wurtzite-stannite CZTS, As replacing S (site 3 of 3), 1 in 16 | r2SCAN meta-GGA | length of lattice vector a 7.645 angstrom | b lattice parameter 6.618 angstrom | lattice constant c 6.328 angstrom | average distance from the impurity site to the 4 nearest atoms 2.400 angstrom | volumetric strain based on volume per atom 0.924 %
Al3AsSb2 (space group I-4m2), (100) surface, 8.5 Å film | HSE06 hybrid DFT | mean nearest-neighbor separation 2.551 angstrom | vertical distance between the film's topmost and bottommost nuclei 7.006 angstrom | shortest interatomic contact 2.434 angstrom